{"compound": "C10H15AuClOP", "space_group": "P-1", "system": "197Au Mössbauer spectrum", "method": "r2SCAN+rVV10", "quadrupole splitting ΔEQ of Au [mm/s]": -5.72, "gold electric field gradient (Vzz) [×10²¹ V/m²]": -53.8, "η of the EFG at Au": 0.15}
{"compound": "monoclinic PtAuBi4", "space_group": "P2_1/c, #14", "system": "197Au Mössbauer spectrum", "method": "r2SCAN+rVV10", "quadrupole splitting ΔEQ of Au [mm/s]": -0.16}
{"compound": "tetragonal Hf5Co2Au", "space_group": "I4/mcm, #140", "system": "197Au Mössbauer spectrum", "method": "DFT-r2SCAN", "quadrupole splitting ΔEQ of Au [mm/s]": 0.38, "gold electric field gradient (Vzz) [×10²¹ V/m²]": 3.63, "η of the EFG at Au": 0.00}
{"compound": "pyrite-type AuSb2", "system": "197Au Mössbauer spectrum", "method": "DFT-r2SCAN", "quadrupole splitting ΔEQ of Au [mm/s]": -0.14, "gold electric field gradient (Vzz) [×10²¹ V/m²]": -1.28, "η of the EFG at Au": 0.00}